Computed values

monoclinic VTaO4 (space group P21/c), T = 600 K
functional: r2SCAN+U
lattice thermal conductivity within one 100 nm grain (a): 3.7 W/(m K)
lattice thermal conductivity within one 100 nm grain (b): 4.4 W/(m K)
lattice thermal conductivity within one 100 nm grain (c): 5.8 W/(m K)